Simulation summary

FeRh6Ir (space group P4/mmm) | DFT (r2SCAN) | Fe-site μ_spin magnitude (incl. SOC): 3.37 μB